Q: What does HSE06 hybrid DFT give for the (001) surface of SrRh2As2 (P21/c) (4.2 Å film)?
A: The work function Φ is 4.60 eV.

Task: estimate the BLYP+SOC result for the (001) surface of tetragonal manganese disilicide (MnSi2) (I4/mmm) (film thickness 3.7 Å).
Answer: work function Φ 4.42 eV

Q: What does r2SCAN meta-GGA give for the (10-10) surface of MgYRh (P-62m) (12.5 Å film)?
A: The work function Φ is 2.99 eV.

Q: What does r2SCAN+D3(BJ)-ATM give for the (100) surface of tetragonal CaPd2Zn2 (I4/mmm) (film thickness 4.1 Å)?
A: The work function Φ is 3.87 eV.

Q: What does r2SCAN meta-GGA give for the (010) surface of FeCr2S4 (C2/m) (7.8 Å film) (remark: doubtful: the cell isn't fully relaxed)?
A: The work function Φ is 4.97 eV.

Task: estimate the r2SCAN meta-GGA result for a neutral I-on-Pt antisite defect in a sheet of AcPtI (24-atom simulation cell) (remark: doubtful).
Answer: work function Φ 4.32 eV

Task: estimate the DFT (PBEsol) result for the (10-10) surface of hexagonal CaBi (P6_3/mmc) (film thickness 16.8 Å) (remark: doubtful).
Answer: work function Φ 2.85 eV

Task: estimate the DFT (PBEsol) result for the (10-10) surface of Pd2NiSb6 (P-31m) (5.7 Å film).
Answer: work function Φ 4.46 eV

Q: What does DFT (PBEsol) give for the (001) surface of orthorhombic TaV5W6 (Immm) (film thickness 6.5 Å)?
A: The work function Φ is 4.90 eV.

Task: estimate the BLYP result for the (100) surface of orthorhombic YAsO (Imm2) (film thickness 9.8 Å) (remark: doubtful: the cell's symmetry or starting geometry may have kept it from a lower structure).
Answer: work function Φ 3.60 eV

Task: estimate the r2SCAN+SOC result for the (110) surface of tetragonal MgTaPt2 (P4/mmm) (film thickness 6.1 Å).
Answer: work function Φ 4.43 eV

Task: estimate the WC result for the (100) surface of MgCu5 (C2/m) (7.8 Å film).
Answer: work function Φ 4.30 eV